{"compound": "TiN", "space_group": "Fm-3m, #225", "system": "periodically ordered alloy containing 1 Cu_Ti per 8 Ti lattice sites, Ti7CuN8 (R3m), uncharged cell", "method": "r²SCAN", "remark": "good to about 1 Å³", "(V_alloy − V_host) per Cu atom [Å³]": 1.0}